Nb3B4 (Immm), structure optimized with r2SCAN, axes chosen so that c > b > a
functional: r2SCAN with spin–orbit coupling
ballistic conductance per unit area across the (001) plane: 0.614 ×10¹⁵ S/m²
ballistic conductance per unit area across the (100) plane: 0.807 ×10¹⁵ S/m²
ballistic conductance per unit area across the (010) plane: 0.715 ×10¹⁵ S/m²
ballistic conductance per unit area across the (110) plane: 0.725 ×10¹⁵ S/m²
ballistic conductance per unit area across the (101) plane: 0.799 ×10¹⁵ S/m²
ballistic conductance per unit area across the (011) plane: 0.710 ×10¹⁵ S/m²

amorphous InGaZnO4 (cooled at 270 K/ps), In atom (bonded to 5 O; 3.71 Å from the defect) at an O vacancy (charge 0; the missing O was bonded to 2 In and 2 Zn; nearest metals In at 1.4 Å, Zn at 2.0 Å, Zn at 2.0 Å, Zn at 3.3 Å and Ga at 3.3 Å)
functional: r²SCAN
remark: not checked against measurements; a learned potential made the glass; the structure isn't a minimum in HSE06; includes a lasting rearrangement of the glass; with the core hole its sign may differ
initial-state In 1s core-level binding energy shift relative to the In average in the defect-free film: 0.17 eV
initial-state ΔBE(In 1s) vs. the same atom without the defect: 0.11 eV

o-HfO2 (Pca21), point defect V_O, charge +1, spin 1/2, on the O site with 3 Hf at a mean 2.10 Å, about C1 symmetry, nucleus: O with 4 Hf at 2.09 to 2.34 Å, 4.49 Å from the atom with the most spin
functional: HSE
remark: the electron may be partly the host's own
¹⁷O Fermi contact term: -13.3 MHz
anisotropic part b of the ¹⁷O hyperfine interaction (A∥ = a_iso + 2b): -4.06 MHz
N↑ − N↓ in the atom's Voronoi cell: 0.065 electrons
s-projected spin magnetization within the atom's PAW sphere: 0.002 electrons
p-projected spin magnetization within the atom's PAW sphere: 0.016 electrons

α-Ga2O3 (R-3c), point defect Ni_Ga
functional: DD-RSH-CAM
remark: this method missed its lab check on levels
zero-phonon line for electron capture in charge state 0: 3.64 eV
reorganization energy for electron capture by the q = 0 defect: 1.00 eV
mean phonon energy ħω for electron capture at q = 0: 78 meV
lower-bound estimate of the Huang–Rhys parameter S for electron trapping in charge state 0: 13.0
classical activation energy for non-radiative electron capture by a centre of charge 0: 1.73 eV
PL peak position for radiative electron capture by the 0 charge state: 2.64 eV

otherwise H-covered 4H-SiC(000-1) with bilayer steps, reaction GeH4(g) → GeH3* + H* (dissociative adsorption) at two neighbouring atoms of a step's edge (bare Si and bare Si), 2.62 nm² cell
functional: HSE06-D3(BJ)//r2SCAN+rVV10
remark: r2SCAN+rVV10 missed its lab check on barriers; a barrierless path may exist; a spin crossing wasn't calculated; a structure isn't fully relaxed; its electronic state is in doubt
E_a from the adsorbed state: 0.01 eV
saddle-point energy relative to the separated reactants: -0.35 eV
ΔE‡_overall, largest rise from any state to a subsequent one: 0.01 eV

HF* → F* + H* on Ir(211)
functional: harmonic transition-state theory on RPBE//rev-vdW-DF2
base-10 logarithm of the forward reaction rate constant in s⁻¹ at 200 °C: 9.4
base-10 logarithm of the forward reaction rate constant in s⁻¹ at 300 °C: 9.8
base-10 logarithm of the forward reaction rate constant in s⁻¹ at 400 °C: 10.1
log10 of the site-normalized backward rate constant in s⁻¹ at unit coverages, 300 °C: 4.2
log10 of the reactive sticking coefficient at 300 °C: -4.1

Lu2Ir3Si5 (Ibam), DFT-r2SCAN optimised structure, c_0 < a_0 < b_0
functional: GGA-PBEsol
average Fermi velocity: 3.78 ×10⁵ m/s

a-Al2O3 on a-In3GaZn2O8, Al atom (bonded to 5 O at 1.83 to 1.89 Å; 2.6 Å from the defect's centre; 4.9 Å into the amorphous Al2O3 from the interface) at interstitial H (charge +1; 4.1 Å into the amorphous Al2O3 from the interface) in a stack
functional: PBEsol ΔSCF on HSE06 geometries
remark: atoms' shifts narrowly missed their lab check; one small model of the interface; includes a wider rearrangement of the stack; the frozen core made Al's shifts 12% off in test molecules
Al 2p core-level shift (CLS) referenced to the same atom in the defect-free cell: 0.50 eV
contribution of initial-state effects to the aluminum 2p XPS shift compared with the same atom without the defect: 0.50 eV
Al 2p ΔBE, final-state part (with defect minus without, same atom): 0.00 eV

the gas-phase silylation YCl3 + Si2H6 → Y(SiH3)Cl2 + SiH3Cl
functional: PBE0-D3(BJ)//ωB97X-D3(BJ)
remark: not checked against measurements
ΔH_r(T = 298 K): 140.9 kJ/mol

α-cristobalite SiO2(101) with 4.9 Q³ silanols/nm², N atom (in C8H21HfN2O2; bonded to 2 C and Hf; one of 2 alike) of the adsorbed product of the step O-Hf(NEtMe)3* + glycol → O-Hf(NEtMe)2(OCH2CH2OH)* + HNEtMe (earlier: Hf(NEtMe)4 binds at O-H and loses NEtMe as HNEtMe), adsorbate coverage of 0.61 per nm²
functional: r2SCAN ΔSCF on r2SCAN+rVV10 geometries
remark: its lab check passed, but had no case like this; the product may have lower forms
N 1s binding energy (referenced to the vacuum level of the adsorbate-free surface, calibrated to one measured line): 403.00 eV

InAs (F-43m), (111) CTB, rotation-type twin
functional: PBEsol on r2SCAN geometries
remark: not checked against measurements
planar fault energy: 15.6 mJ/m²

dissociative electron ionisation of an isolated CuHCl molecule into CuH⁺, atomic chlorine and 2 outgoing electrons
functional: CCSD(T)//ωB97X-D3(BJ)
remark: not checked against measurements
reaction threshold energy from thermochemistry at 0 K: 11.87 eV